First-principles data

According to DFT (r2SCAN), Sc3Zn (Pm-3m) has a compression modulus of 61 GPa.
At the DFT (r2SCAN) level, Ca₄₇TiSn₁₆O₁₆ (I4/mmm, No. 139) shows a compression modulus of 61 GPa.